{"formula": "B2 FeAl", "xc": "HISS", "net spin moment [μB/atom]": 1.3}
{"formula": "MgMnCo4Au2N2", "sg": "I4/mmm", "xc": "HSE06 hybrid DFT", "net spin moment [μB/atom]": 1.1}
{"formula": "TaMoS3Te", "sg": "P3m1", "xc": "r2SCAN+D3(BJ)", "remark": "doubtful: two programs disagree under rVV10", "net spin moment [μB/atom]": 0.1}
{"formula": "K2V2Br5Cl", "sg": "Amm2", "xc": "vdW-DF2", "remark": "not the ground state", "net spin moment [μB/atom]": 0.6}